CO adsorbed on bare tetragonal SrTiO₃(001) with TiO₂ termination, undissociated, 0.83 molecules/nm²
functional: r2SCAN+rVV10
remark: the gap nearly closes, so it's sensitive to the cell and method; the real surface's reconstruction is left out; a bond of the surface opens
shortest bond from adsorbate O to surface Ti: 2.04 Å
shortest bond from adsorbate C to surface O: 1.25 Å
largest change in C-O bond length on adsorption: 0.152 Å

CH₃OH* on Si/Ti-terminated Ti₅Si₃(0001)
functional: rev-vdW-DF2
remark: the program warned about an electronic state
shortest bond from adsorbate O to surface Ti: 2.15 Å
longest C-H bond length within the adsorbate: 1.10 Å
C-O bond length within the adsorbate: 1.45 Å
O-H bond length within the adsorbate: 0.98 Å